Simulation summary

When phosphorus at the Σ3 (112)[1-10] symmetric tilt grain boundary in fcc rhodium (solute coverage of one atom per 0.71 nm²) is calculated with PBEsol (remark: only its sign in r2SCAN was checked against measurements), the Rice-Wang embrittlement energy per solute atom, signed negative for embrittlers and positive for cohesion enhancers, solute at its lowest-energy site on either fracture surface is -1.14 eV.